crystal  symmetry  system  functional  remark  effective mass of electrons [m_0]
SnSi3C4  P-43m  -  PBE+rVV10L  -  0.57
Zr2TiSnN4Cl4  Fmm2  -  PBE+D3(BJ)  -  0.67
In4TeSeS2  Pm  atomically thin sheet, layer number N = 1  r²SCAN+D3(BJ)  -  0.23
beta-quartz germania  -  -  r²SCAN  -  0.39
WMo2S3Se3  Cm  atomically thin sheet, layer number N = 1  PBE+D3(BJ)  doubtful  0.57
indium(III) bromide  C2/m  atomically thin sheet, 2 ML  LAK  doubtful  0.52
r-BN  R3m  sheet, 2 layers  r²SCAN+rVV10  -  0.48
HfGeN2O  Cc  -  GGA-PBE  -  0.68
Y3LuO6  Cm  -  GGA-PBEsol  -  0.79
Ge5SiP6  Cm  -  DFT-LDA  doubtful: the gap is so narrow that the bands may be inverted  0.27
magnesium zinc oxide Mg4Zn3O7  C2/m  -  r²SCAN  -  0.31
cadmium(II) chloride  R-3m  -  DFT-LDA  -  0.34
SnGeS4  P2/m  -  optB88-vdW  -  0.50
WMo2S2Se4  Cm  sheet, 1 layer  optB88-vdW  -  0.60
SnGe2SiO8  C2  -  r²SCAN  -  0.52
ZrTiN2Cl2  P2/m  -  LDA+U  -  1.28
indium gallium aluminum arsenide InGa2Al2As5  Cm  -  GGA-PBE  -  0.04
3R-molybdenum disulphide  R3m  atomically thin sheet, layer number N = 1  non-SCC DFTB+LJ (tight binding)  -  0.61
Sn2GeS2Se4  Cm  atomically thin sheet, layer number N = 1  DFT-LDA  -  0.34
GaAl2AsSb2  Imm2  -  GGA-PBEsol  doubtful  0.15
Zn4SSeTe2  Cm  -  r²SCAN  -  0.13
K3NaTe2O8  P-3m1  -  r²SCAN  -  0.57
nickel platinum oxide Ni3PtO8  P-3m1  -  rev-vdW-DF2  doubtful  0.99
hafnium titanium sulfide Hf2TiS6  C2/m  atomically thin sheet, 2 ML  r²SCAN+D3(BJ)  -  0.59